DFT results

[rev-vdW-DF2] hfac adsorbed on Ir(100), hfac: hexafluoroacetylacetonate: shortest O–Ir bond length between adsorbate and surface = 2.00 Å, shortest C–Ir bond length between adsorbate and surface = 2.13 Å, d(O–C) in the adsorbate = 1.35 Å, largest C-C bond length inside the adsorbate = 1.54 Å, d(C–F) in the adsorbate = 1.35 Å